We ran TASK on substitutional N on the C site with added H near the SiO₂/4H-SiC{0001} interface (3.9 Å inside 4H-SiC from interface 1, SiO₂/4H-SiC on the (0001) Si face) (remark: one site in one model; shallow levels aren't counted; the passivant doesn't stay bonded at the defect; its depth differs with its charge) and found that its trap charge state in equilibrium with E_F at E_v of 4H-SiC is 2 e and its stable defect charge in the n-type limit (E_F = E_CBM) of 4H-SiC is 0.00 e.